{"formula": "HF adsorbed on bare TiN(100)", "case": "coverage 0.86 per nm², reacted: split into F (on Ti) and H (on Ti), 1 F-H bond opened", "xc": "vdW-DF2", "shortest bond from adsorbate F to surface Ti [Å]": 1.84}